DFT results

At the r2SCAN ΔSCF on r2SCAN+rVV10 geometries level, a C atom (in a molecule with no bond to the surface; bonded to 3 H and C; one of 2 alike) of intact adsorbed 3-hexyne on α-cristobalite SiO2(101) with 4.9 Q³ silanols/nm² (θ = 0.61 nm⁻²) (remark: its lab check passed, but had no case like this) shows a C 1s core ionization energy (relative to the vacuum level of the surface with no adsorbate, calibrated using one experimental peak) of 290.14 eV.